DFT results

Ca2TeCl2 (P-3m1, #164)
functional: LDA
θ_D from elastic constants: 273.7 K

SrCuTeF (P4/nmm, #129)
functional: rev-vdW-DF2
calculated direct band gap: 1.478 eV

CdZnTe2 (I-42d)
functional: HSE06
calculated bandgap energy: 1.8 eV

ZrSnO4 (I4_1md, #109)
functional: GW (G0W0 from HSE06)
calculated direct band gap: 4.641 eV